- ZrNCl/CdI<sub>2</sub> heterobilayer: r²SCAN+rVV10 with HSE06 band edges (remark: this method failed a lab check: barrier for holes) valence band offset of CdI<sub>2</sub> with respect to ZrNCl 0.762 eV
- MgBr<sub>2</sub>/HfNCl heterobilayer: r²SCAN+rVV10 with HSE06 band edges (remark: this method failed a lab check: barrier for holes) valence band offset of HfNCl with respect to MgBr<sub>2</sub> 0.566 eV
- Cu<sub>2</sub>WS<sub>4</sub>/MoSi<sub>2</sub>N<sub>4</sub> heterobilayer: r²SCAN+rVV10 with HSE06 band edges (remark: this method failed a lab check: barrier for holes) valence band offset of MoSi<sub>2</sub>N<sub>4</sub> with respect to Cu<sub>2</sub>WS<sub>4</sub> 0.402 eV
- In2Se3-tet/PbI<sub>2</sub> heterobilayer: r²SCAN+rVV10 with HSE06 band edges (remark: this method failed a lab check: barrier for holes) valence band offset of PbI<sub>2</sub> with respect to In<sub>2</sub>Se<sub>3</sub>-tet -1.30 eV
- MoTeS on MoSSe: r²SCAN+rVV10 with HSE06 band edges (remark: this method failed a lab check: barrier for holes) valence band offset of MoSSe with respect to MoTeS 0.590 eV
- BiOBr on In2Se3-tet: r²SCAN+rVV10 with HSE06 band edges (remark: this method failed a lab check: barrier for holes) valence band offset of In<sub>2</sub>Se<sub>3</sub>-tet with respect to BiOBr 2.47 eV
- arsenene/InSe heterobilayer: r²SCAN+rVV10 with HSE06 band edges (remark: this method failed a lab check: barrier for holes) valence band offset of InSe with respect to arsenene -0.727 eV
- GeS/HfS<sub>2</sub> heterobilayer: r²SCAN+rVV10 with HSE06 band edges (remark: this method failed a lab check: barrier for holes) valence band offset of HfS<sub>2</sub> with respect to GeS -1.23 eV